Formula, Case, Functional, Remark, Φn (P pointing away from the interface) [eV], n-type Schottky barrier with polarisation pointing towards the interface [eV], φBp at the interface where P points from the electrode into the film [eV], Hole SBH at the interface on the head side of the polarization vector [eV]
Pt(111)/w-Al0.67Sc0.33N(0001)/Pt(111) capacitor in short circuit, "8-cation-plane film, zigzag-chain ordered alloy, fcc Pt electrodes strained in-plane to match the film, sharp interfaces, single domain, Ta monolayer in place of the interfacial Pt plane of the top electrode, P directed away from the top interface", HSE06 band edges on the r2SCAN+rVV10 line-up, this method missed its lab check; an electrode reconstructed, 1.14, 2.61, 3.18, 1.71
t-PbZr0.5Ti0.5O3(001) (space group P4mm) between Ni-terminated NiAl(001) electrodes in short circuit, "16 cation planes thick, ending in (Zr,Ti)O2 below and PbO above, ordered alloy, CsCl-type NiAl strained to fit the film, abrupt single-domain model, polarized toward the top interface", HSE06 band edges on the r2SCAN+rVV10 line-up, this method missed its lab check, 1.66, 0.99, 1.88, 2.55
wurtzite Al0.67Sc0.33N(0001) sandwiched between short-circuited Ru(0001) electrodes, "8 cation planes thick, ordered alloy with zigzag chains of the rarer cation, hcp Ru strained to fit the film, abrupt single-domain model, with 1/3 N added for each outermost cation at its top interface, polarized away from the top interface", TASK on r2SCAN+rVV10 geometries, the same calculation in HSE06 missed its lab check, 2.48, 2.10, 1.40, 1.78
short-circuited Ru(0001)/Pca2_1-ZrO2(111)/Ru(0001) heterostructure, "6 cation planes thick, hcp Ru strained to fit the film, abrupt single-domain model, polarization counted from cubic fluorite, with 1/2 O removed and 1/2 F added for each outermost cation at its top interface, polarized away from the top interface", RPBE on r2SCAN+rVV10 geometries, the same calculation in HSE06 missed its lab check, 1.23, 1.65, 2.68, 2.26